When Zn on Al's site next to a vacancy of Al in wurtzite AlN in P63mc (charge -1, spin 3/2, about Cs symmetry, nucleus: N with 2 Al at 1.83 to 1.84 Å and 1 Zn at 1.97 Å, with the most spin) is calculated with DFT-HSE06, the isotropic ¹⁴N hyperfine coupling a is 10.6 MHz, the axial ¹⁴N hyperfine coupling b (A∥ = a + 2b) is 11.9 MHz, the quadrupole coupling eQVzz/h of ¹⁴N is 5.25 MHz, the field-gradient asymmetry η is 0.10, the net spin on the atom (in its Voronoi cell) is 0.797 electrons and the net s spin on the atom (in its PAW sphere) is 0.021 electrons. When N_B–Al_B in hexagonal BN (at the measured lattice, charge -1, spin 1/2, about C1 symmetry, nucleus: N with 3 B at 1.43 to 1.48 Å, 1.48 Å from the atom with the most spin, the lower in isotropic coupling's size of 2 such) is calculated with DD-PBE0 on HSE06 geometries (remark: this charge is never the stable one; a lower, rearranged state exists), the isotropic ¹⁴N hyperfine coupling a is 9.96 MHz, the axial ¹⁴N hyperfine coupling b (A∥ = a + 2b) is 2.19 MHz, the quadrupole coupling eQVzz/h of ¹⁴N is -0.56 MHz and the net spin on the atom (in its Voronoi cell) is 0.045 electrons.